AlBaY (space group Cmcm) | r2SCAN+rVV10 | average Ba Bader charge 0.49 e | average Y Bader charge 1.06 e | average Al Bader charge -1.54 e
Br11IrLa6 (space group C2/m) | r2SCAN+rVV10 | average La Bader charge 1.74 e | average Ir Bader charge -2.45 e | average Br Bader charge -0.72 e
Ba3BeON2 (space group P4/mmm) | r²SCAN | average Ba Bader charge 1.41 e | average Be Bader charge 1.60 e | average O Bader charge -1.47 e | average N Bader charge -2.19 e
BaCuPuTe3 (space group Cmcm) | r2SCAN+rVV10 | average Ba Bader charge 1.41 e | average Cu Bader charge 0.16 e | average Pu Bader charge 1.57 e | average Te Bader charge -1.05 e
CuIn2Sc3 (space group P4/mmm) | r²SCAN | average Sc Bader charge 1.38 e | average Cu Bader charge -1.58 e | average In Bader charge -1.28 e
AuCu3-type Pt3Pu | r²SCAN | average Pu Bader charge 1.59 e | average Pt Bader charge -0.53 e
Al3Mn2V (space group P4mm) | r²SCAN | average V Bader charge 0.46 e | average Mn Bader charge -0.72 e | average Al Bader charge 0.32 e
Cu5PSn (space group P4/mmm) | r²SCAN | average Cu Bader charge 0.11 e | average Sn Bader charge 0.11 e | average P Bader charge -0.68 e
BaCaZr8(PO4)12 (space group P-1) | r²SCAN | average Ba Bader charge 1.71 e | average Ca Bader charge 1.72 e | average Zr Bader charge 2.82 e | average P Bader charge 3.91 e | average O Bader charge -1.52 e
Fe6NiPd5 (space group Immm) | r²SCAN | average Fe Bader charge 0.53 e | average Ni Bader charge -0.16 e | average Pd Bader charge -0.60 e
CaCuN (space group P4/mmm) | r²SCAN | average Ca Bader charge 1.45 e | average Cu Bader charge 0.17 e | average N Bader charge -1.62 e
LaSe2Tl (space group P63/mmc) | r2SCAN+rVV10 | average Tl Bader charge 0.56 e | average La Bader charge 1.83 e | average Se Bader charge -1.20 e
C14H18N2O5Zn (space group C2/c) | r2SCAN+rVV10 | average N Bader charge -1.06 e | average H Bader charge 0.11 e | average Zn Bader charge 1.36 e | average C Bader charge 0.36 e | average O Bader charge -1.27 e
Ni2SnZn (space group Fm-3m) | r²SCAN | average Ni Bader charge -0.31 e | average Zn Bader charge 0.30 e | average Sn Bader charge 0.33 e
Hf2NSn (space group R3m) | r²SCAN | average Hf Bader charge 1.45 e | average Sn Bader charge -0.94 e | average N Bader charge -1.97 e
ZrS (space group P4/nmm) | r²SCAN | average Zr Bader charge 1.48 e | average S Bader charge -1.48 e
Ti2Mo4Sn3C3 (space group C2/c) | r²SCAN | average Ti Bader charge 1.50 e | average Mo Bader charge 0.84 e | average Sn Bader charge -0.47 e | average C Bader charge -1.66 e
C17H15NO4 (space group P-1) | r2SCAN+rVV10 | average C Bader charge 0.28 e | average H Bader charge 0.09 e | average O Bader charge -1.19 e | average N Bader charge -1.36 e
O3RhSr2 (space group Immm) | r²SCAN | average Sr Bader charge 1.56 e | average Rh Bader charge 0.74 e | average O Bader charge -1.29 e
As4Hf3Ni2Pt2 (space group Pm) | r²SCAN | average Hf Bader charge 1.75 e | average Ni Bader charge -0.21 e | average Pt Bader charge -0.94 e | average As Bader charge -0.74 e
Ba6Ga3O (space group P21) | r²SCAN | average Ba Bader charge 1.05 e | average Ga Bader charge -1.62 e | average O Bader charge -1.47 e
AtBaBiSr (space group R3m) | r2SCAN+rVV10 | average Ba Bader charge 1.31 e | average Sr Bader charge 1.43 e | average Bi Bader charge -1.89 e | average At Bader charge -0.85 e
C4H2N4S4 (space group C2/c) | r2SCAN+rVV10 | average C Bader charge 0.38 e | average H Bader charge 0.19 e | average N Bader charge -0.74 e | average S Bader charge 0.27 e
AgBi2O4 (space group P4/ncc) | r²SCAN | average Ag Bader charge 0.91 e | average Bi Bader charge 1.86 e | average O Bader charge -1.16 e
OsTb3 (space group Pnma) | r²SCAN | average Tb Bader charge 0.93 e | average Os Bader charge -2.78 e
Bi6Pd5 (space group Immm) | r²SCAN | average Pd Bader charge -0.40 e | average Bi Bader charge 0.33 e
Pd3Se8Ta2 (space group Pbam) | r²SCAN | average Pd Bader charge 0.11 e | average Ta Bader charge 1.84 e | average Se Bader charge -0.50 e
AgO14P4V2 (space group P-1) | r2SCAN+U | average Ag Bader charge 0.77 e | average V Bader charge 2.22 e | average P Bader charge 3.89 e | average O Bader charge -1.48 e
La6IrTe5 (space group C2/m) | r2SCAN+rVV10 | average La Bader charge 1.53 e | average Ir Bader charge -2.43 e | average Te Bader charge -1.35 e
CsRb(BH4)2 (space group R-3m) | r²SCAN | average Cs Bader charge 0.86 e | average Rb Bader charge 0.87 e | average B Bader charge 1.80 e | average H Bader charge -0.67 e
Ga3Os (space group P42/mnm) | r²SCAN | average Os Bader charge -1.18 e | average Ga Bader charge 0.39 e
YbPtAs (space group P63/mmc) | r²SCAN | average Yb Bader charge 1.61 e | average Pt Bader charge -1.06 e | average As Bader charge -0.55 e